Ag$_2$BeSnS$_4$ in I$\bar{4}$2m
functional: r²SCAN
net magnetization: 0.0 Bohr magnetons per atom

beryllium silicon nitride in P4$_1$2$_1$2
functional: HSE06
net magnetization: 0.0 Bohr magnetons per atom

TiNb in Cmmm
functional: r²SCAN
net magnetization: 0.6 Bohr magnetons per atom

SrCa3Mg4Si4 in P-6m2
functional: r²SCAN
net magnetization: 0.0 Bohr magnetons per atom

mercuric chloride in P4$_2$/mnm
functional: r²SCAN
net magnetization: 0.0 Bohr magnetons per atom

aluminum fluoride in P6$_3$22
functional: r²SCAN
net magnetization: 0.0 Bohr magnetons per atom

bismuth nickelate in P2$_1$/m
functional: r2SCAN+U
net magnetization: 0.0 Bohr magnetons per atom

ordered Sn$_{0.25}$Ge$_{0.25}$Si$_{0.5}$ in I$\bar{4}$2d
functional: r²SCAN
net magnetization: 0.0 Bohr magnetons per atom

SrMgNiH$_4$ in P2$_1$3
functional: r²SCAN
net magnetization: 0.0 Bohr magnetons per atom

Ba$_2$Mg$_3$SnSb$_3$ in P$\bar{3}$m1
functional: r²SCAN
net magnetization: 0.0 Bohr magnetons per atom

anti-CdI2-type Ti2O in P-3m1
functional: optB86b-vdW
net magnetization: 0.0 Bohr magnetons per atom

AgCuIn$_2$S$_4$ in Pc
functional: r²SCAN
net magnetization: 0.0 Bohr magnetons per atom